Calculated properties

Task: estimate the PBEsol result for CrIn₂O₆ [P3̄1m] (-1.5% [0001] uniaxial strain).
Answer: lattice constant a 5.230 Å, lattice constant c 4.214 Å, density 6.281 g/cm³, mean distance to the nearest neighbour 1.908 Å, shortest distance from O to its first shell of neighbours 1.837 Å and longest distance from O to its first shell of neighbours 1.837 Å

Task: estimate the HSE06@PBE result for Pb₃S₂Se [I4/mmm] ((001) in-plane biaxial strain of +0.8%).
Answer: computed band gap 0.8 eV